Computed values

When Sc$_{5}$Sn$_{3}$ (P6$_{3}$/mcm) is calculated with Meep, on r2SCAN, the wire-grid polarizer extinction ratio at 365 nm is 20.9 dB and the transmittance of the wire-grid polariser at a wavelength of 365 nm is 66 %.
We ran Meep, on r2SCAN+U with the gap of HSE06 on IrV$_{3}$O$_{9}$ (C2/c) and found that its wire-grid polarizer extinction ratio at 365 nm is 10.4 dB and its transmittance of the wire-grid polariser at a wavelength of 365 nm is 69 %.
When Y$_{4}$Cu$_{2}$AuSb$_{8}$ (I$\bar{4}$2m) is calculated with Meep, on r2SCAN+rVV10, the wire-grid polarizer extinction ratio at 365 nm is 30.7 dB and the transmittance of the wire-grid polariser at a wavelength of 365 nm is 66 %.
We ran Meep, on r2SCAN on Li$_{9}$BaZn$_{3}$ (C2/m) and found that its wire-grid polarizer extinction ratio at 365 nm is 12.8 dB and its transmittance of the wire-grid polariser at a wavelength of 365 nm is 57 %.
When Bi2MgSnO6 (P21/c) is calculated with Meep, on r2SCAN+rVV10 with the gap of HSE06, the wire-grid polarizer extinction ratio at 365 nm is 0.4 dB and the transmittance of the wire-grid polariser at a wavelength of 365 nm is 96 %.
When Sc$_{2}$Pd$_{2}$Tl (Cmmm) is calculated with Meep, on r2SCAN, the wire-grid polarizer extinction ratio at 365 nm is 29.5 dB and the transmittance of the wire-grid polariser at a wavelength of 365 nm is 65 %.
When Y3HfN4 (C2/m) is calculated with Meep, on r2SCAN, the wire-grid polarizer extinction ratio at 365 nm is 11.5 dB and the transmittance of the wire-grid polariser at a wavelength of 365 nm is 76 %.
We ran Meep, on r2SCAN on Ba2CuOsO6 (I4/mmm) and found that its wire-grid polarizer extinction ratio at 365 nm is 14.8 dB and its transmittance of the wire-grid polariser at a wavelength of 365 nm is 68 %.
We ran Meep, on r2SCAN+rVV10 on Ni$_{6}$Sn$_{2}$Sb (I4mm) and found that its wire-grid polarizer extinction ratio at 365 nm is 23.7 dB and its transmittance of the wire-grid polariser at a wavelength of 365 nm is 65 %.
When Ca$_{3}$AgZn (P2$_{1}$/m) (gap: HSE06, wavelength: 365, period: 100, width: 30, height: 150) is calculated with an index that was given by hand (remark: with an index that was given by hand), the wire-grid polarizer extinction ratio at 365 nm is 10.0 dB, the transmittance of the wire-grid polariser at a wavelength of 365 nm is 52 %, the refractive index n of the film at 365 nm is 1.03 and the thin-film extinction coefficient (k) at λ = 365 nm is 1.69.
We ran Meep, on r2SCAN on Sc$_{5}$Sb$_{3}$ (P6$_{3}$/mcm) and found that its wire-grid polarizer extinction ratio at 365 nm is 29.1 dB and its transmittance of the wire-grid polariser at a wavelength of 365 nm is 65 %.
We ran Meep, on r2SCAN with the gap of HSE06 on Y$_{5}$Os$_{2}$O$_{12}$ (C2/m) and found that its wire-grid polarizer extinction ratio at 365 nm is 1.0 dB and its transmittance of the wire-grid polariser at a wavelength of 365 nm is 94 %.